Calculated properties

Crystal & Symmetry & Case & Method & Result \\
\hline
CuAgO$_3$ & C2 & m/n superlattice, m = 1, n = 1 & MACE-MPA-0+D3(BJ) (machine-learned potential) & cell volume per atom 11.5 A^3/atom \\
ordered Cs$_{0.5}$Rb$_{0.5}$Mg$_{0.5}$Cd$_{0.5}$Sb & Pm & m/n superlattice, m = 2, n = 2 & EV93 & directional harmonic mean hole mass ⟨1/m$_h$*⟩⁻¹ 0.463 m0 \\
ordered Cs$_{0.5}$Rb$_{0.5}$MgSb & P4mm & - & DFT-r2SCAN & cell volume per atom 35.6 A^3/atom \\
CaRu2SiGe & I4mm & - & DFT-r2SCAN & theoretical band gap 0.00 eV \\
L10 VPt & - & - & DFT-PBEsol & N(E) within ~0.4 eV of E$_F$ 0.834 states/eV per atom \\
silicon phosphide (SiP) & - & ultrathin sheet, bilayer, parallel stacking, P over Si & vdW-DF3-opt2 & interlayer binding energy of the bilayer 0.320 J/m² \\
ScAgCuIn & F-43m & - & DFT-PBEsol & Poisson's ratio (Voigt–Reuss–Hill average) 0.345 \\
Mo$_2$RhCo & I4/mmm & - & N12 & enthalpy of formation -0.07 eV per atom \\